Q: What does PBE+D3 give for the lithium oxide (111) surface [Fm-3m] (16.0 Å film) (remark: doubtful: it includes the strain energy of another functional's geometry)?
A: The E_surf is 1.1 J/m².

Q: What does RPBE give for the WTiN2 (10-10) surface [P-3m1] (9.9 Å film)?
A: The density of states within about 0.2 eV of the Fermi energy is 0.378 states/eV per atom.

Q: What does MEAM (force field) give for FeCo2Ni3 [C2/m]?
A: The mean atomic volume is 11 Å^3/atom.

Q: What does DFT-PBEsol give for the B4N3P (11-20) surface [P3m1] (4.0 Å film)?
A: The ⟨dNN⟩ is 1.537 Å, the distance between the top and bottom atomic planes of the slab is 3.638 Å and the min. internuclear distance is 1.425 Å.

Task: estimate the DFT-PBE result for Na3AsP2H18 [P-3m1].
Answer: E_mix (ref. NaPH6 and NaAsH6, both R-3m) 1.475 meV/atom

Q: What does PET-MAD-S 1.6 (machine-learned potential) give for the NbWSi4 (100) surface [C2/m] (4.0 Å film)?
A: The E_surf is 1.9 J/m².

Measurements on bulk SnO2 (tetragonal, P42/mnm) find a band gap of 3.6 eV.
Q: What does DFT (LDA) give for the tetragonal rutile tin dioxide (100) surface (4.8 Å film)?
A: The computed Eg (direct) is 1.829 eV.

Q: What does DFT (r2SCAN) give for Lu4SO5 [C2]?
A: The average high-frequency dielectric constant is 4.366 and the polarization-averaged long-wavelength refractive index is 2.090.